Computed values

formula, functional, remark, E_form of the neutral defect relative to bulk α-S [eV]
vacancy of S beside a vacancy of S in the same plane in free-standing monolayer WSSe (Janus 2H), rev-vdW-DF2, not checked against measurements, 6.36